Calculated properties

Crystal & Space group & System & Functional & Volume [Å³/atom] \\
\hline
Mn2SeTe & R3m & no spin & PBEsol & 19.7 \\